First-principles data

When the reaction SiBrCl* → SiCl* + Br* on Si-terminated Mo3Si(110) is calculated with harmonic transition-state theory on r²SCAN+rVV10//rev-vdW-DF2 (remark: the same calculation in rev-vdW-DF2 missed its lab check on barriers), the log10 of the forward rate constant in s⁻¹ (200 °C) is 9.4, the log10 of the forward rate constant in s⁻¹ (300 °C) is 10.0, the log10 of the forward rate constant in s⁻¹ (400 °C) is 10.4 and the log10 of the backward rate constant in s⁻¹ (300 °C, per site at unit coverages) is 8.8.
We ran LAK on r²SCAN geometries on a Ga atom (bonded to 5 O; 2.98 Å from the defect) at interstitial H (charge -1; as a hydroxyl; nearest metals Zn at 2.5 Å, Ga at 2.6 Å, In at 2.7 Å, Zn at 2.8 Å and Ga at 3.0 Å) in amorphous InGaZnO4 of low density (5.53 g/cm³) (remark: such values missed their lab check; a learned potential made the glass; the structure isn't a minimum in HSE06; metals trap two of the electrons, and in HSE06 such forms are almost never as stable as charge +1; includes a lasting rearrangement of the glass) and found that its quadrupole coupling C_Q of ⁷¹Ga is -14.5 MHz.
We ran scalar-relativistic Hartree-Fock on the Se–Sb pair (neutral atoms, isolated) (lowest electronic state found, head-on collision, by centre-of-mass energy) (remark: not checked against measurements) and found that its distance of closest approach (at 1000 eV) is 0.670 Å and its distance of closest approach (at 3000 eV) is 0.4726 Å.
We ran CCSD(T)//ωB97X-D3(BJ) on the gas-phase dissociative ionization e⁻ + AlH2Et → AlH2⁺ + C2H5 + 2 e⁻ (remark: not checked against measurements) and found that its thermochemical threshold energy at 0 K is 10.35 eV.
We ran GGA-PBEsol on HfO₂ (polar orthorhombic, Pca2_1) co-doped with La on 12.5% and Ti on 6.25% of cation sites, with charge-compensating vacancies on 3.12% of the O sublattice (stress-free, one quasi-random Hf26La4Ti2O62 cell) (remark: not checked against measurements; the polar phase is strongly distorted) and found that its mean optical permittivity is 5.16.
We ran HSE06-D3(BJ) on r²SCAN+rVV10 geometries on a heterobilayer with SnSe₂ on top of polar CuInP₂Se₆ (√3×√3 on 1×1 cells, rotated by 30°, the polar layer strained to fit, as the polar layer's dipole switches from away from SnSe2 to toward it) (remark: not checked against measurements; probably too large, from the D3 term) and found that its change in energy is -2.47 meV/Å².
When the reaction Co(Me-amd)2* + H* → Co(Me-amd)* + HMe-amd* on Al/Co-terminated CoAl(110) (HMe-amd: N,N'-dimethylacetamidine, Me-amd: N,N'-dimethylacetamidinate) is calculated with harmonic transition-state theory on RPBE//rev-vdW-DF2 (remark: the saddle has no imaginary mode on a rigid slab; the program warned about an electronic state; the saddle is only one stage's, and another may be higher; DFT didn't follow the whole path), the log10 of the forward rate constant in s⁻¹ (200 °C, per site at unit coverages) is -5.5, the log10 of the forward rate constant in s⁻¹ (300 °C, per site at unit coverages) is -2.3, the log10 of the forward rate constant in s⁻¹ (400 °C, per site at unit coverages) is -0.2 and the log10 of the backward rate constant in s⁻¹ (300 °C, per site at unit coverages) is 0.4.
We ran harmonic transition-state theory on rev-vdW-DF2 on Al(CH₃)ClI(ads) → Al(CH₃)Cl(ads) + I(ads) on Al-terminated Al₃Ti(110) (remark: this method missed its lab check on barriers) and found that its log10 of the forward rate constant in s⁻¹ (200 °C) is 12.0, its log10 of the forward rate constant in s⁻¹ (300 °C) is 12.0, its log10 of the forward rate constant in s⁻¹ (400 °C) is 12.1, its log10 of the backward rate constant in s⁻¹ (300 °C, per site at unit coverages) is 12.1 and its log10 of the reaction probability per collision from the gas (300 °C) is 0.0.
When the gas-phase ion-pair formation e⁻ + SiHMe(OEt)2 → SiMe(OEt)2⁺ + H⁻ + e⁻ is calculated with r²SCAN-D4//ωB97X-D3(BJ) (remark: not checked against measurements), the thermochemical threshold energy at 0 K is 9.02 eV.
We ran PBEsol on rescaled r²SCAN geometries on a suspended (001)-oriented film, 1.49 nm in thickness, of orthorhombic TiSi₂ (Fddd) (with a the shortest axis and c the longest, 7 atomic layers) (remark: this method missed its lab check on elements' work functions) and found that its work function is 3.71 eV.
When the jump of one solute Mg atom into a neighboring Mo vacancy in Mo (Im-3m) (2.73 Å jump with fractional vector 0.5, 0.5, 0.5) is calculated with PBEsol + a wind-force scattering model (remark: the same calculation in r2SCAN missed its lab check; the calculated sign isn't robust; its sign is often wrong in transition metals), the electron-wind coefficient K, the wind's effective charge times the resistivity (negative if pushed along the electron flow) (current along the jump) is 20 μΩ cm.
We ran optB88-vdW//rev-vdW-DF2 on cyclo[CCH(O)CH₂CH₂CCHCHCH]* + O* → cyclo[C(O)CCHCHCHCCH₂CH₂]* + OH* on Rh(211) (remark: the same calculation in rev-vdW-DF2 missed its lab check) and found that its activation barrier from the separately adsorbed reactants is 1.22 eV.
When Al-site Ge in alpha-Al₂O₃ (R-3c) (charge -3, Ge relaxed off the site) is calculated with r²SCAN, the displacement of Ge from the lattice site is 0.70 Å.
We ran transition-state theory on r²SCAN+rVV10 on the reaction Hf(NMe2)4 → C8H23HfN4* + H* (by C-H scission; Hf(NMe2)4 = tetrakis(dimethylamido)hafnium) at a full inhibitor layer of CF3COOH (bound by CF3COOH → C2OF3* + O* + ½ H2; 3.4 per nm²), less one molecule per cell, on bare tungsten(110) (1.48 nm² cell, gas at 10 Pa) (remark: not checked against measurements; with estimated vibrations) and found that its log10 of the reaction probability per collision (250 °C) is 0.0.
We ran ωB97M-V/SMD//B3LYP-D4 on the intermediate in the aqueous cleavage of the Si-O bond of Si(NH2)2(OH)-OSiH3 (a cluster model of silicon oxynitride) by F⁻ (3 further explicit waters, etchant at 1 mol/L, associative path; at this point: adduct) and found that its Si-O Wiberg bond order (bond to the leaving group) is 0.50, its intrinsic atomic orbital charge on the central Si is 1.83 e, its intrinsic atomic orbital charge on the leaving O is -1.03 e and its Si-F Wiberg bond order (new bond) is 0.45.
We ran r²SCAN-D4//ωB97X-D3(BJ) on gas-phase SiH(NH₂) fragmentation yielding SiH and NH₂ (remark: not checked against measurements) and found that its bond dissociation energy at 0 K is 4.35 eV.
When a freestanding (010)-oriented monoclinic Hf₀.₅Zr₀.₅O₂ (P21/c) thin film with a thickness of 6 cation layers (Hf and Zr in alternate planes, in-plane lattice relaxed, with areas as cut, bare) is calculated with LDA on r²SCAN+rVV10 geometries (remark: not checked against measurements), the surface energy (mean of both faces) is 1.56 J/m², the energy relative to the bulk monoclinic (P21/c) phase is 430.9 meV per cation and the magnitude of the difference between its faces' vacuum levels is 0.03 eV.
When a suspended (111)-oriented film, 3.99 nm in thickness, of cubic CoSi₂ (Fm-3m) (39 atomic layers, both faces Si-terminated and cut 0.77 Å above the next Co layer, 300 K, current along [10-1]) is calculated with r²SCAN (remark: not checked against measurements), the ballistic conductance per width (Fermi level shifted by -0.2 eV) is 41.9 G₀/nm, the ballistic conductance per width (Fermi level shifted by -0.1 eV) is 39.6 G₀/nm, the ballistic conductance per width (Fermi level shifted by +0.1 eV) is 37.0 G₀/nm and the ballistic conductance per width (Fermi level shifted by +0.2 eV) is 34.1 G₀/nm.
When the dissociation step *CH₃NCH → *CH₃N + *CH on the (100) facet of TiN terminated by both N and Ti is calculated with harmonic transition-state theory on optB88-vdW//rev-vdW-DF2 (remark: the same calculation in rev-vdW-DF2 missed its lab check on barriers), the log10 of the forward rate constant in s⁻¹ (200 °C) is -4.5, the log10 of the forward rate constant in s⁻¹ (300 °C) is -1.4, the log10 of the forward rate constant in s⁻¹ (400 °C) is 0.7 and the log10 of the backward rate constant in s⁻¹ (300 °C, per site at unit coverages) is 7.5.
When interstitial H in amorphous In-Zn oxide (In:Zn = 1:2) (mean over sites) is calculated with r²SCAN (remark: a learned potential made the glass; not checked against measurements; the RPA puts such levels lower in energy; some of its traps are shallow in r2SCAN, and may ionise in a larger cell), the transition level below conduction band (+1/-1) is -1.12 eV, the transition level below conduction band (+1/-1, after any downhill hop at each charge) is -1.12 eV and the transition level below conduction band (+1/-1, counting only the hydride at -1) is -1.28 eV.
We ran harmonic transition-state theory on optB88-vdW//rev-vdW-DF2 on the MoF₅* + SiI₃* → MoF₄* + SiFI₃* step on the (112) surface of tetragonal MoSi₂ with Si termination (remark: the same calculation in rev-vdW-DF2 missed its lab check on barriers; only an estimate, as no saddle converged) and found that its log10 of the forward rate constant in s⁻¹ (200 °C, per site at unit coverages) is -14.0, its log10 of the forward rate constant in s⁻¹ (300 °C, per site at unit coverages) is -9.1 and its log10 of the forward rate constant in s⁻¹ (400 °C, per site at unit coverages) is -5.7.
We ran RPBE//rev-vdW-DF2 on cyclo[CCH(O)CH₂CH₂CCHCH₂CH₂]* + O* → cyclo[CCH(O)CH₂CH₂CCHCH₂CH]* + OH* on Ru(0001) and found that its activation barrier from the separately adsorbed reactants is 1.40 eV.
When the O atom (of those within 4 Å) whose 1s level changes most at an O vacancy (charge +2) in amorphous oxide with a metal composition of In:Ga:Zn = 4:1:1 is calculated with LAK with a full core hole on r²SCAN geometries (remark: such values missed their lab check; a learned potential made the glass; some sites include a lasting rearrangement of the glass), the centroid of the O K-edge absorption (over 528 to 548 eV, with 1 eV broadening, calibrated to ZnO's measured peak, mean over the 3 sites where it's bonded to 2 In, 1 Ga and 1 Zn) is 538.34 eV, the centroid of the O K-edge absorption (over 528 to 548 eV, with 1 eV broadening, calibrated to ZnO's measured peak, mean over the 3 sites where it's bonded to 3 In) is 538.12 eV, the shift of the onset of the O K-edge absorption (relative to the same atom without the defect, mean over 16 sites) is -0.32 eV, the shift of the onset of the O K-edge absorption (relative to the same atom without the defect, lowest of 16 sites) is -1.53 eV, the shift of the onset of the O K-edge absorption (relative to the same atom without the defect, highest of 16 sites) is 0.39 eV and the scatter (1σ) of the shift of the onset of the O K-edge absorption (over 16 sites) is 0.43 eV.
When the reaction SiCl2OC(CH3)(CHC(CH3)(O))* → acac* + SiCl2* on Ru/Si-terminated CsCl-type RuSi(110) (acac: acetylacetonate) is calculated with rev-vdW-DF2 (remark: this method missed its lab check), the activation barrier from the adsorbed reactant is 1.10 eV.
We ran ωB97M-V//ωB97X-D3(BJ) on the gas-phase ligand exchange Sc(N(CH3)2)3 + AlH3 → ScH(N(CH3)2)2 + AlH2(N(CH3)2) (remark: not checked against measurements) and found that its reaction enthalpy at 298 K is -3.1 kJ/mol, its Gibbs energy of reaction at 100 °C and 1 bar is -10.3 kJ/mol, its Gibbs energy of reaction at 200 °C and 1 bar is -13.3 kJ/mol, its Gibbs energy of reaction at 300 °C and 1 bar is -16.5 kJ/mol and its Gibbs energy of reaction at 400 °C and 1 bar is -19.8 kJ/mol.
We ran r²SCAN on Si-doped β-Ga₂O₃ (C2/m, 2.5% of Ga sites substituted, 9.5×10²⁰ cm⁻³) (periodic array of neutral dopants, site beside 4 O, at the undoped r2SCAN lattice, no spin-orbit coupling) (remark: not checked against measurements) and found that its shift of the valence band edge on doping (aligned at the host's cores) is -0.026 eV, its spectral weight kept by the valence band edge is 95 %, its share of the valence band edge on Si is 0.0 %, its shift of the conduction band edge on doping (aligned at the host's cores) is -0.037 eV, its spectral weight kept by the conduction band edge is 99 % and its share of the conduction band edge on Si is 0.6 %.
We ran RPBE on cubic Ge (Fd-3m) (in tension along [221], other stresses relaxed) (remark: not checked against measurements) and found that its engineering tensile strain at the peak stress is 20 %.
We ran r²SCAN+rVV10 on rutile-type TiO₂ with 1 Sc on the Ti sublattice and 1 Cl on the O sublattice per 8-formula-unit cell (lowest arrangement found, stress-free, space group Cm, the ideal rutile cell's axes a ≤ b) (remark: not checked against measurements) and found that its lattice constant a is 4.705 Å, its lattice constant b is 4.709 Å, its lattice constant c is 3.021 Å, its volume per formula unit is 33.39 Å³ and its largest deviation of a cell angle from 90° is 3.9 degrees.
When gaseous C2Cl4⁺ (doublet, cation of: tetrachloroethylene) is calculated with ωB97X-D3(BJ), the zero-point energy is 0.443 eV, the lowest harmonic wavenumber is 65 cm-1 and the highest harmonic wavenumber is 1425 cm-1.
We ran DLPNO-CCSD(T)/CBS//B3LYP-D4 plus ωB97M-V/SMD solvation on the aqueous cleavage of the B-N bond of B(OH)2-NHBH2 (a cluster model of boron nitride) by HF2⁻ (3 further explicit waters, etchant at 1 mol/L, associative path) (remark: this method missed its lab check) and found that its Gibbs energy of the reactant complex relative to the separated reactants (25 °C) is 16.0 kJ/mol, its Gibbs energy of the first transition state relative to the separated reactants (B-F forms, 25 °C) is 49.4 kJ/mol, its Gibbs energy of the first intermediate relative to the separated reactants (adduct, 25 °C) is 26.5 kJ/mol, its Gibbs energy of the second transition state relative to the separated reactants (H transfer, 25 °C) is 67.4 kJ/mol, its Gibbs energy of the second intermediate relative to the separated reactants (adduct, 25 °C) is 63.0 kJ/mol and its Gibbs energy of the product complex relative to the separated reactants (25 °C) is -33.5 kJ/mol.
When a freestanding (001)-oriented ZrO₂ thin film 8 cation layers thick, cut from the ferroelectric orthorhombic Pca2_1 phase (polar axis c, in-plane lattice relaxed, with areas as cut, bare, faces named by its polarization as cut) is calculated with r²SCAN+rVV10 (remark: not checked against measurements; the film left that phase as it relaxed, and what it became depends on the search), the mean bond length in cation layer 7 (counted from the polarization's positive face) is 2.120 Å and the mean bond length in cation layer 8 (counted from the polarization's positive face) is 2.060 Å.
When gaseous Fe(iPr-amd) (name: (N,N'-diisopropylacetamidinato)iron) is calculated with PBE0-D3(BJ)//ωB97X-D3(BJ) (remark: not checked against measurements), the anion vertical detachment energy is 0.47 eV.